Calculated properties

With v2-sregTM, we obtain for substitutional Hf on the Sc site (Hf_Sc) in tetragonal Sc4TiAl3 (space group P4/mmm) (1 in every 16 substituted) a density of states within about 0.4 eV of the Fermi energy of 0.672 states/eV per atom, a spin polarization near E_F of 3.95 %, a cell spin magnetic moment of 12.58 Bohr magnetons and a maximum local spin moment of 1.486 Bohr magnetons.